Simulation summary

According to HSE06, Na on Al's site in alpha-Al2O3 [R-3c] (charge 0, spin 1, about C1 symmetry) has a net spin on all the Al atoms of -0.03 electrons, a net spin on all the Na atoms of 0.03 electrons and a net spin on all the O atoms of 2.00 electrons.